Calculated properties

With rev-vdW-DF2, we obtain for breakup of surface-bound N$_{2}$ into 2 adsorbed N on NiAl(100) terminated by Al a d$_{TS}$(N–N) of the breaking bond of 2.09 Å, a TS imaginary mode frequency with a frozen slab (absolute value) of 380 cm^-1, a Q$_{ads}$^TS (Bader, net) of -3.30 e and a ΔZPE‡ (forward) of -0.04 eV.
With rev-vdW-DF2, we obtain for the elementary step (CH3)2NNH2* → N(CH3)2* + NH2* over Mo(110) at an (EtCp) precoverage of 2.3 per nm² (simulation cell of 1.75 nm² in the surface plane) a d$_{TS}$(N–N) of the breaking bond of 1.82 Å, a TS imaginary mode frequency with a frozen slab (absolute value) of 514 cm^-1, a Q$_{ads}$^TS (Bader, net) of -0.26 e and a ΔZPE‡ (forward) of -0.07 eV.